compound; symmetry; system; method; result
BaPbIn4O8; Pm; -; r2SCAN; volume per atom 18.9 Å^3/atom
tetragonal LaBi2O4I; P4/mmm; -; PBEsol; calculated minimum direct band gap 1.681 eV
hexagonal NiZn2Al; P6_3/mmc; in the PtZn2Al lattice; LAK; calculated band gap 0.00 eV
orthorhombic Mn5CuGe2; Amm2; -; PBEsol; "DOS near EF (about ±0.2 eV) 0.814 states/eV per atom; near-EF spin polarization 29.66 %; highest spin moment of any atom 1.930 μ_B"
tetragonal TaTi2Mo3; I4/mmm; -; optB88-vdW; DOS near EF (about ±0.4 eV) 1.315 states/eV per atom
trigonal Nb3Mn5Co3Zn; P3m1; uniaxially strained by +1.5% along [0001]; BLYP; magnetic moment per atom 0.10 μ_B/atom
tetragonal In3Ga2As5; I-4m2; -; LDA; calculated band gap 0.00 eV
monoclinic Cd4Mg3ZnS2Te6; Cm; sheared by +4.5% between the [010] and [100] axes; HSE06; calculated minimum direct band gap 1.754 eV